First-principles data

Q: What does ωB97X-D3(BJ) give for the transition state of the gas-phase protolysis Ni(CH2CHCH2)Cp + CH3C(O)OH → Ni(CH3C(O)O)Cp + CH3CHCH2 (triplet channel)?
A: The breaking nickel–carbon bond distance is 2.12 Å, the Mayer bond order (MBO) of the Ni–C bond being broken is 1.19, the breaking hydrogen–oxygen bond distance is 1.21 Å, the Mayer bond order (MBO) of the H–O bond being broken is 0.49, the Ni-O distance (forming bond) is 2.06 Å and the BO_Mayer(Ni–O) of the forming bond is 0.42.

Q: What does ωB97X-D3(BJ) give for the transition state of the gas-phase ligand exchange NiCp(NO) + Al(CH3)3 → Ni(CH3)(NO) + Al(CH3)2Cp (singlet PES, step 1/2) (remark: spin-contaminated)?
A: The Ni-C internuclear distance for the bond broken in going from reactants to products is 2.13 Å, the Ni-C MBO (bond broken on reaction) is 1.73, the Al-C internuclear distance for the bond broken in going from reactants to products is 1.99 Å, the Al-C MBO (bond broken on reaction) is 0.96, the Ni–C separation for the bond created by the reaction is 2.74 Å and the Mayer bond order (MBO) of the Ni–C bond created during the reaction is 0.12.